Calculated properties

## a free-standing (101) film of 6 cation layers cut from tetragonal (P42/nmc) HfO2, indexed on a 3.6 × 3.6 × 5.2 Å cell, bare, doped with 1 La for Hf and 1 F for O per 45 Å² cell, dopants in the outermost cation layer
PBEsol on r2SCAN+rVV10 geometries results
remark: the same calculation in r2SCAN+rVV10 missed its lab check; the doped film is only metastable; the doped film is only metastable with the dopants in the middle
La segregation energy with respect to the middle of the slab (negative values favour segregation): -2.113 eV per La

## a free-standing (-111) film of 6 cation layers cut from monoclinic (P21/c) ZrO2, bare, doped with 1 La for Zr and 1 interstitial H per 44 Å² cell, dopants in the outermost cation layer
LDA on r2SCAN+rVV10 geometries results
remark: the same calculation in r2SCAN+rVV10 missed its lab check
La segregation energy with respect to the middle of the slab (negative values favour segregation): -2.389 eV per La